{"formula": "amorphous Ge0.48Te0.15Se0.37", "xc": "r²SCAN", "remark": "a learned potential made the glass", "static relative permittivity": 26.390}